Calculated properties

r2SCAN+rVV10 gives wurtzite Al0.75Sc0.25N with Hf on 6.25% of the cation sites and compensating vacancies on 2.08% of the cation sites ((0001) film at -1% biaxial strain, one quasi-random Al32Sc12Hf3N48 cell, uniform polarization reversal through the layered hexagonal structure) (remark: not checked against measurements) a ferroelectric switching barrier of 256.4 meV per formula unit, an energy of the switched state referenced to the as-built state, dopants staying on the same sites of 9.7 meV per formula unit and a Ps = ΔP/2 along the c axis of 108.5 μC/cm².
RPBE on r2SCAN+rVV10 geometries gives a shorted capacitor of polar (Pca21) Hf0.5Zr0.5O2 (001) between Mo(110) electrodes (8 cation planes thick, ordered alloy, bcc Mo strained to fit the film, abrupt single-domain model, polarization counted from cubic fluorite, with Hf in place of all the outermost cations at its top interface, polarized toward the top interface) (remark: not checked against measurements) an n-type Schottky barrier shift at the top interface with respect to the stoichiometric case of 0.02 eV.
B3LYP-D4/C-PCM with 12 explicit outer waters predicts that [Te(HO2)(OH)3(H2O)] in aqueous solution (square pyramidal, singlet, ligand bound by 1 O, protonated at O; ligand, in any protonation state: peroxide) has an average Te–O(ligand) bond length of 2.213 angstrom, a mean Te–O(hydroxido) bond length of 1.997 angstrom, an average tellurium–water bond length of 2.704 angstrom, a no. of H-bonds donated to outer H₂O of 6 and a hydrogen-bond number NHB (donor: outer waters, acceptor: solute) of 4.
r2SCAN ΔSCF on r2SCAN+rVV10 geometries gives a C atom (bonded to 2 H, C and S) of intact adsorbed EtSH on clean (111) surface of Cu2O (surface coverage 0.81 nm⁻²) (remark: its lab check passed, but had no case like this; another termination may be more stable; the surface is metastable, as it has a lower form; less sure, as electrons probably drifted into a level that the hole pulls down) a C 1s BE (vs. E_vac of the adsorbate-free surface, one-point calibration to experiment) of 290.87 eV.
DFT-r2SCAN gives a suspended (001)-oriented film, 0.61 nm in thickness, of PdSi [Pnma] (8 atomic planes, both surfaces ending in Si 0.73 Å above the adjacent Pd plane as cut, current in the [010] direction at 300 K, from atomic-sphere projections) a ballistic conductance projected onto layer 1 from the top (Si), normalised to the total of 12.4 %, a ballistic conductance projected onto layer 2 from the top (Pd), normalised to the total of 17.2 %, a ballistic conductance projected onto layer 3 from the top (Pd), normalised to the total of 15.5 % and a ballistic conductance projected onto layer 4 from the top (Si), normalised to the total of 4.8 %.
r2SCAN+rVV10 predicts that the reaction La-O + CH3OH → La-OCH3 + H-O of one molecule with one La-O bond in amorphous LaAlO3 (at one 2.64 Å bond picked as typical, with the attacked La bonded to 7 O, and the leaving O to 2 Al and 1 La at angles of 92° and 113° to the bond, at the transition state) (remark: a learned potential made the glass; other bonds change too; the attacked bond doesn't fully break) has a La–O distance (attacked atom to leaving atom) of 3.23 angstrom, a distance of the molecule's oxygen atom from the attacked lanthanum atom of 2.37 angstrom, a separation of the migrating hydrogen from the molecule-derived oxygen of 1.73 angstrom and an O···H distance (leaving atom to transferred atom) of 0.98 angstrom.
TASK gives a Ga vacancy near the interface of SiO2 on GaN(1-100) (6.3 Å into the GaN from interface 1, at a site bonded to 4 N) (remark: one site in one model; a metastable level in HSE06; the defect moves or rebonds away from this site; the same calculation in HSE06 missed its lab check) a +3/+2 CTL relative to the GaN VBM of 0.83 eV.
rev-vdW-DF2 predicts that the band of the wag of SH2 bonded to Zn (mixed with the rock of SH2 bonded to Zn; the lower in wavenumber of 2 such; 2 modes per cell) at the reacting site before the step S-H* + HfCl4 → S-HfCl3* + HCl on sphalerite-type ZnS(110) with a 2:1 mix of molecular and dissociated (SH + H) H2S, totaling one molecule per surface Zn (simulation cell of 1.2 nm²) (remark: not checked against measurements) has an IR band intensity per simulation cell (electric field along the surface normal) of 6.1 km/mol.
DFT-r2SCAN predicts that Mg substituting for Co at the coincidence interface of Si-terminated CoSi2(111) with Ta-terminated WC-type TaN(0001) (solute at the most open of the Co sites, 0.86 nm² of interface per solute, matching 7:12 surface unit cells, rotated 10.9°, TaN at -2.2% and -2.2% strain) (remark: not checked against measurements; an idealized interface, with no sites tried inside the TaN) has a segregation energy from its most stable form, off the lattice sites beside an empty Co site, in bulk CoSi2 (negative if bound) of -1.38 eV.
PW6B95-D3(BJ)//ωB97X-D3(BJ) predicts that the gas-phase protolysis Ti(OH)2Cl2 + H2O → Ti(OH)3Cl + HCl (remark: the same calculation in ωB97M-V missed its lab check on activation energies) has an activation enthalpy ΔH‡ at 298 K for the singlet pathway from isolated reactants of 28.8 kJ/mol.
r2SCAN+rVV10//rev-vdW-DF2 gives the dissociation of adsorbed CH3OH into adsorbed CH2OH and H on CO-precovered Ru(10-15) (8.9 CO per nm²) (A = 1.35 nm²) (remark: the same calculation in rev-vdW-DF2 missed its lab check on clean surfaces' barriers; the barrier may be too high, as the path starts above the reactants' lowest state; the layer rearranges into a higher form than its reference, and a lower one may exist; the search may have missed a lower arrangement of the layer; any barrier to entering the layer is left out) an Ea,app (from the gas-phase reactant) of -0.49 eV.
DFT-PBEsol gives Zr-doped zinc-blende ZnO (2.08% of cation sites) with 2.08% compensating cation vacancies (relaxed lattice parameters and positions (zero stress), one Zn46ZrO48 SQS, no configurational averaging) (remark: not checked against measurements) a ΔE vs. wurtzite (B4) of 19.3 meV per formula unit.